Relaxed structures from a DFT study of Mg on Hf's site next to a vacancy of O in HfZrO4 (Pc)

They can include metastable forms and reference structures, such as a clean host or a free molecule. Learned potentials proposed many of the starting structures, and made any amorphous part.

A periodic cell (Hf23MgO95Zr24, charge -1, net moment 1 μB), relaxed in r2SCAN:
143
Lattice="-5.2808 -10.1022 5.078 -5.2348 5.0511 -10.1561 5.2962 -5.0511 -10.1561" pbc="T T T"
Zr -0.082 -1.155 -17.831
O -1.396 -4.909 -16.541
O -1.378 0.072 -16.489
O -3.232 -2.851 -15.933
Hf -2.384 -6.193 -15.238
Hf -2.493 -1.133 -15.187
Mg 0.333 -3.98 -15.089
O -3.805 -5.245 -13.972
O -1.181 -4.872 -13.971
O -3.818 -0.173 -13.952
O -1.188 0.205 -13.97
O -4.539 -7.933 -13.416
O -1.9 -7.228 -13.413
O -4.513 -2.87 -13.434
O -1.895 -2.164 -13.446
O 0.746 -2.886 -13.306
Zr -2.743 -8.908 -12.682
Zr -5.378 -6.233 -12.693
Zr -0.117 -6.201 -12.718
Zr -2.717 -3.888 -12.722
Zr 2.489 -3.868 -12.69
Zr -0.115 -1.21 -12.698
Zr -2.748 1.199 -12.68
O -4.045 -10.276 -11.418
O -1.399 -9.931 -11.407
O -3.999 -5.241 -11.415
O 1.254 -5.247 -11.381
O -1.367 -4.858 -11.408
O 3.891 -4.861 -11.409
O -4.011 -0.191 -11.417
O -1.383 0.191 -11.408
O -3.326 -7.91 -10.854
O -5.968 -7.275 -10.882
O -0.694 -7.247 -10.86
O -3.311 -2.857 -10.87
O -5.957 -2.2 -10.878
O -3.324 2.199 -10.877
O 1.965 -2.876 -10.808
O -0.686 -2.183 -10.842
Hf -2.462 -11.316 -10.162
Hf -2.419 -6.225 -10.155
Hf 2.833 -6.219 -10.151
Hf -5.065 1.171 -10.166
Hf -5.066 -8.939 -10.146
Hf 0.196 -8.925 -10.149
Hf -5.042 -3.866 -10.148
Hf 0.21 -3.868 -10.145
Hf -2.432 -1.167 -10.146
O -3.823 -10.297 -8.894
O -1.185 -9.904 -8.883
O -3.808 -5.24 -8.886
O 1.459 -5.241 -8.863
O -6.434 -4.868 -8.894
O -1.178 -4.86 -8.886
O 4.084 -4.83 -8.894
O -3.822 -0.171 -8.896
O -6.447 0.195 -8.909
O -1.18 0.184 -8.887
O -7.178 -2.176 -8.357
O -4.569 2.176 -8.373
O -1.916 -12.272 -8.346
O -4.556 -7.94 -8.338
O 0.712 -7.932 -8.329
O -7.184 -7.209 -8.333
O -1.926 -7.215 -8.327
O 3.361 -7.202 -8.312
O -4.549 -2.876 -8.329
O 0.714 -2.888 -8.31
O -1.923 -2.165 -8.328
Zr -0.136 -11.276 -7.621
Zr -2.768 -8.928 -7.617
Zr 2.526 -8.927 -7.613
Zr -5.395 -6.231 -7.613
Zr -0.136 -6.234 -7.615
Zr -8.024 -3.854 -7.61
Zr -2.774 -3.861 -7.603
Zr 2.499 -3.866 -7.6
Zr -0.144 -1.171 -7.614
Zr -5.385 -1.14 -7.577
Zr -2.826 1.19 -7.557
O -4.021 -10.298 -6.333
O 1.225 -10.265 -6.337
O -1.396 -9.909 -6.333
O -9.289 -5.235 -6.334
O -4.028 -5.25 -6.331
O 1.211 -5.224 -6.317
O -6.656 -4.869 -6.334
O -1.401 -4.868 -6.333
O -3.959 -0.263 -6.341
O -1.374 0.21 -6.327
O -0.701 -12.28 -5.786
O -3.333 -7.916 -5.785
O -5.968 -7.25 -5.787
O -0.685 -7.24 -5.781
O -3.316 -2.897 -5.751
O 1.94 -2.877 -5.763
O -8.6 -2.844 -5.797
O -5.963 -2.207 -5.78
O -0.706 -2.18 -5.791
O -3.444 2.242 -5.829
Hf 0.199 -13.961 -5.093
Hf -2.443 -11.276 -5.072
Hf -5.083 -8.94 -5.075
Hf 0.194 -8.929 -5.077
Hf -7.701 -6.23 -5.072
Hf -2.447 -6.228 -5.077
Hf -5.073 -3.878 -5.065
Hf 0.16 -3.854 -5.071
Hf -2.466 -1.155 -5.079
O -3.826 -10.292 -3.807
O -1.187 -9.907 -3.813
O -3.827 -5.257 -3.805
O -9.081 -5.225 -3.818
O -6.457 -4.87 -3.806
O -1.198 -4.87 -3.811
O -3.804 -0.234 -3.761
O -1.194 0.185 -3.81
O -4.569 -7.942 -3.256
O -7.207 -7.225 -3.257
O -1.931 -7.229 -3.263
O 0.697 -2.876 -3.256
O -1.94 -12.258 -3.241
O -4.576 -2.897 -3.242
O -1.923 -2.185 -3.249
Zr -2.783 -8.922 -2.532
Zr -5.428 -6.246 -2.529
Zr -0.158 -6.243 -2.531
Zr -2.794 -3.864 -2.534
Zr -0.158 -1.176 -2.531
O -4.03 -10.301 -1.253
O -1.399 -9.92 -1.255
O -4.056 -5.24 -1.25
O -1.413 -4.869 -1.263
O -3.359 -7.91 -0.716
O -6.004 -7.256 -0.704
O -3.345 -2.866 -0.688
O -0.722 -2.183 -0.699
Hf -2.456 -11.273 0.004
Hf -5.093 -8.936 0.005
Hf -2.46 -6.226 0.007
O -3.836 -10.286 1.268
O -3.845 -5.247 1.269
O -4.586 -7.934 1.82
